Calculated properties

Sc4Se3O4 (space group Amm2, no. 38) by OFR2 → mh* (harmonic average over directions) 0.092 mₑ